Calculations on a Si_{Co}⁰ center (next to 4 Co, 4 Ir and 5 Si) in Co₃IrSi₂ [Pmc2₁] (supercell size: 24 atoms) with PBEsol yield an electronic density of states near the Fermi level (within about 0.4 eV) of 0.709 states/eV per atom, a spin polarization around the Fermi energy of -14.98 %, a net spin magnetization integrated over the cell of 3.884 μB and a maximum site-projected spin moment of 0.963 μB.
With PBEsol, we obtain for a V_{Sb}⁰ center in Ni₂CoSb [P4/mmm] (supercell size: 32 atoms) an electronic density of states near the Fermi level (within about 0.4 eV) of 1.059 states/eV per atom, a spin polarization around the Fermi energy of -28.38 %, a net spin magnetization integrated over the cell of 6.425 μB and a maximum site-projected spin moment of 1.078 μB.
With OFR2, we obtain for a Rh_{Pd}⁰ center (next to 6 Pd and 6 Rh) in Pd₇Rh₂ [P3̄1m] (supercell size: 27 atoms) an electronic density of states near the Fermi level (within about 0.4 eV) of 1.741 states/eV per atom.
With HISS, we obtain for a Ni_{Zn} center (next to 1 W, 5 Zn and 8 Zr) in Zn₃WZr₄ [P4/mmm] (1 out of 12) an electronic density of states near the Fermi level (within about 0.4 eV) of 0.569 states/eV per atom.